DFT results

| Formula | Symmetry | System | Theory | E_surf [J/m2] |
|---|---|---|---|---|
| Sc3SeS2 | #71 | (001)-oriented surface, slab thickness = 11.1 Å | DFT-r2SCAN | 1.3 |